## AsF6NaRb2 (Fm-3m), neutral vacancy on the Na sublattice (V(Na)), 40 atoms/cell
DFT-r2SCAN results
calculated widest band gap in the vicinity of the Fermi level: 4.484 eV
calculated ε(lowest unoccupied) − ε(highest occupied): 0.000 eV

## AgAlZr2 (P4/mmm)
r2SCAN+SOC results
near-Fermi-level density of states (DOS, window half-width ≈ 0.4 eV): 0.743 states/eV per atom